According to HSE06+D3(BJ), ZrNbTe4 (space group C2/m) (remark: doubtful: it includes the strain energy of another functional's geometry) has a formation enthalpy of -0.72 eV atom⁻¹.
At the optB86b-vdW level, Ta4Ir (space group I4/m) (remark: doubtful: it includes the strain energy of another functional's geometry) shows a formation enthalpy of -0.30 eV atom⁻¹.